Calculated properties

bare AlN(10-10), O atom (bonded to C; one of 2 alike) of intact adsorbed Mo(CO)6, coverage 1.08 per nm² by HSE06 ΔSCF on r²SCAN+rVV10 geometries (remark: not checked against measurements; a bond of the surface opens) → ΔE_B(O 1s) vs. O bonded to C in gas-phase molybdenum hexacarbonyl -2.62 eV
hexagonal La2O3 (space group P-3m1), Y on La's site next to a vacancy of O, charge +2, on the O site with 4 La at 2.37 to 2.45 Å, atom: O with 1 Y at 2.39 Å and 5 La at 2.67 to 3.03 Å, 2.4 Å from the defect by HSE06 ΔSCF on r²SCAN geometries (remark: such values missed their lab check) → oxygen 1s core-electron binding energy minus its value at the same site in the defect-free lattice 0.27 eV, O 1s binding energy minus its site-averaged value in the defect-free lattice 0.01 eV
SiO2 on InGaZnO4 (both amorphous), O atom (bonded to 1 H at 1.01 Å, 2 In at 2.12 to 2.19 Å and 1 W at 2.37 Å; bonded to the added H and W; 6.0 Å into the amorphous InGaZnO4 from the other interface) at W on Ga's site with added H (charge +3; spin moment 1 μB; 6.8 Å into the amorphous InGaZnO4 from the interface) in a stack by PBEsol ΔSCF on HSE06 geometries (remark: atoms' shifts narrowly missed their lab check; one small model of the interface; the mean of any spin-split line; includes a wider rearrangement of the stack; an unsure alignment) → O 1s CLS vs. the same atom with the defect absent 2.14 eV
amorphous Ga-Zn-O with Ga:Zn = 5:1, O atom (neighbours Ga at 1.86 Å (which has 3 O), Ga at 1.91 Å (5 O), Ga at 1.96 Å (5 O); 2.92 Å from the defect) at interstitial H (charge -1; as H on metal; nearest metals Ga at 1.5 Å, Ga at 2.5 Å, Ga at 2.8 Å, Ga at 2.9 Å and Ga at 2.9 Å) by HSE06 ΔSCF on r²SCAN geometries (remark: not checked against measurements; a learned potential made the glass; usually not the lowest form at this charge; includes a lasting rearrangement of the glass; without the cell's charged background, about 0.2 eV higher per unit of positive charge) → E_B(O 1s) − ⟨E_B(O 1s, defect-free film)⟩ -0.60 eV
amorphous In-Ga-O with In:Ga = 2:1, O atom (neighbours Ga at 1.92 Å (which has 6 O), In at 2.19 Å (5 O), In at 2.22 Å (6 O), In at 2.27 Å (6 O); 3.49 Å from the defect) at an O vacancy holding one H (charge +1; as H on metal; the missing O was bonded to 2 In and 2 Ga; nearest metals In at 1.9 Å, Ga at 2.0 Å, In at 2.1 Å, Ga at 2.9 Å and Ga at 3.6 Å) by LAK ΔSCF on r²SCAN geometries (remark: not checked against measurements; a learned potential made the glass; includes a lasting rearrangement of the glass; without the cell's charged background, about 0.2 eV higher per unit of positive charge) → E_B(O 1s) − ⟨E_B(O 1s, defect-free film)⟩ -0.45 eV
amorphous In-Zn-O with In:Zn = 1:3, O atom (neighbours Zn at 1.95 Å (which has 4 O), Zn at 2.03 Å (5 O), Zn at 2.11 Å (4 O), In at 2.19 Å (5 O); 1.75 Å from the defect) at an O vacancy (charge +2; the missing O was bonded to 1 In and 2 Zn; nearest metals Zn at 2.2 Å, In at 2.2 Å, Zn at 2.2 Å, Zn at 2.5 Å and Zn at 2.8 Å) by LAK ΔSCF on r²SCAN geometries (remark: not checked against measurements; a learned potential made the glass; without the cell's charged background, about 0.2 eV higher per unit of positive charge) → E_B(O 1s) − ⟨E_B(O 1s, defect-free film)⟩ 0.13 eV
adsorbate-free Cu (111) facet, O atom (in C6H5CoO; bonded to C) of the adsorbed product of the step CoCp(CO)2 → Co(C5H5)(CO)* + CO*, adsorbed at a surface density of 1.14 × 10¹⁴ per cm² by PBEsol ΔSCF on r²SCAN+rVV10 geometries (remark: not checked against measurements; not fully relaxed in its magnetic state; the product may have lower forms) → ΔE_B(O 1s) + Φ(adsorbate-free surface), relative to gaseous (C5H5)Co(CO)2, O bonded to C -2.54 eV
HfO2 on Si(001), O atom (bonded to 3 Hf at 2.02 to 2.08 Å; 2.7 Å from the defect's centre; 3.5 Å into the amorphous HfO2 from the interface) at an O vacancy (charge +2; 5.3 Å into the amorphous HfO2 from the interface) in a stack by PBEsol ΔSCF on HSE06 geometries (remark: atoms' shifts narrowly missed their lab check; one small model of the interface; includes a wider rearrangement of the stack; atoms move off their sites; the defect has rebonded away from its first site; not converged with the cell's size) → O 1s CLS vs. the same atom with the defect absent 0.73 eV, initial-state part of the defect-induced O 1s BE shift (same atom, with vs. without the defect) 0.73 eV